First-principles data

With ωB97M-V//r2SCAN+rVV10, we obtain for NEt3 adsorbed on amorphous SiO2 with 4.1 Si-CH3 per nm² (undissociated, 0.69 molecules/nm²) (remark: not checked against measurements; one small patch, and a learned potential made the glass) an adsorption energy (negative if bound) of -0.77 eV. Calculations on NH2 adsorbed on silicon (100)-(2×1) terminated with one F per dimer atom (undissociated, 0.85 molecules/nm²) with RPBE-D3//r2SCAN+rVV10 (remark: not checked against measurements; at best metastable, as a reacted form is lower in r2SCAN+rVV10; a bond of the surface opens) yield an adsorption energy (negative if bound) of -2.26 eV. Calculations on HCl on unpassivated amorphous HfO2 (undissociated, 0.84 molecules/nm²) with HSE06-D3//r2SCAN+rVV10 (remark: not checked against measurements; one small patch, and a learned potential made the glass; at best metastable, as a reacted form is lower in r2SCAN+rVV10) yield an adsorption energy (negative if bound) of -0.58 eV. With rev-vdW-DF2//r2SCAN+rVV10, we obtain for SiH4 on hydroxylated α-Al2O3(1-102) (4.1 terminal OH, 4.1 bridging OH per nm²) (undissociated, 0.82 molecules/nm²) (remark: not checked against measurements) an adsorption energy (negative if bound) of -0.43 eV.